First-principles data

## Sr5Bi3 (P63/mcm)
r²SCAN results
V/N: 38.6 Å³/atom

## Zr2ZnN (P63/mmc)
r²SCAN results
V/N: 16.3 Å³/atom